Computed values

Crystal, Space group, System, Theory, Remark, Result
"germanium–germanium bond cleavage of GeH₂(OH)–GeH₃ by acid hydrolysis with H₃O⁺ in water, modelling germanium", -, "3 extra explicit H2O, [etchant] = 1 M, direct route, no adduct", ωB97M-V/C-PCM//B3LYP-D4, "this method missed its lab check; the change with temperature is unreliable; probably too high, as the hydronium must stay beside the bond; ωB97M-V's barriers for Ge and SiGe are far above those from measured etch rates", lg(k/s⁻¹) per bond from Eyring theory at 80 °C and c(etchant) = 1 mol/L -18.1; lg(k/s⁻¹) per bond from Eyring theory at 160 °C and c(etchant) = 1 mol/L -14.1
(101)-oriented alpha-cristobalite SiO₂ with 4.9 Q3 Si-OH surface sites per nm², -, "band of the antisymmetric deformation of CH3 bonded to O (6 modes per cell) at the reacting site before the step O-Hf(OMe)3* + H2O → O-Hf(OH)(OMe)2* + MeOH (earlier: Hf(OMe)4 monomer binds at O-H and loses OMe as MeOH), simulation cell of 1.6 nm²", rev-vdW-DF2, not checked against measurements, out-of-plane IR intensity per cell 9.0 km/mol
baddeleyite-type HfO₂, -, "S_O–Ta_Hf, charge 0, spin 1/2, on the O site with 3 Hf at a mean 2.08 Å, about C1 symmetry, nucleus: Hf with 6 O at 2.04 to 2.34 Å and 1 S at 2.38 Å, 4.43 Å from the atom with the most spin", HSE, hardly checked against measurements for such a metal; the isotropic part lacks core polarization, ¹⁷⁷Hf HFC principal value Aii (lowest in magnitude) 19.9 MHz; ¹⁷⁷Hf A-tensor eigenvalue of intermediate magnitude 20.2 MHz; principal component of A(¹⁷⁷Hf) with the largest absolute value 23.4 MHz
Si-N bond-breaking reaction in wet etching of silicon nitride (modeled as a SiH(OH)₂-NHSiH₃ cluster) by aqueous OH⁻ with N(CH₃)₄⁺, -, "microsolvated by 3 additional H2O, c(preassociated etchant) = 1 mol/L, associative path", PBE0-D3(BJ)/SMD//B3LYP-D4, this method missed its lab check; ωB97M-V's Si-N barriers are far below those from measured etch rates, Gibbs energy of activation at 25 °C taken as the largest increase from the reactants or any preceding minimum 58.8 kJ/mol; common logarithm of the transition-state theory (TST) rate per bond per second with 1 molar pre-associated etchant at 25 °C 2.5
CH₂C(O)CHCC* on Al/Ru-terminated RuAl(110), -, -, rev-vdW-DF2, this method missed its lab check, "ΔEf (vs. CH₄(g), H₂O(g), H₂(g)) 5.25 eV"
"aqueous conversion of [TiF2(OH)3(H2O)]²⁻ (octahedral, doublet) to [TiF2(OH)3]²⁻ (trigonal bipyramidal, doublet)", -, water in the balanced reaction taken as liquid, LC-ωPBE-D3(BJ)/SMD//B3LYP-D4 with no outer waters, not checked against measurements, standard-state Gibbs free energy change (25 °C) -20.9 kJ/mol
near-interfacial nitrogen vacancy in the Si₃N₄/GaN(11̄00) system, -, "3-coordinated site (all Si) in amorphous Si₃N₄, 2.5 Å away from interface 2", r²SCAN, one site in one model; not converged with the cell's size; the same calculation in HSE06 missed its lab check, "effective correlation energy U (negative for negative-U behavior), charge state +2 -0.73 eV"
C, Fd-3m, "Pd on C's site, charge +1, spin 1/2, about C3v symmetry, nucleus: C with 3 C at 1.48 to 1.51 Å and 1 Pd at 1.85 Å, 3.11 Å from the atom with the most spin, mean of 3 alike", r2SCAN on HSE06 geometries, -, local spin population from Voronoi analysis 0.029 electrons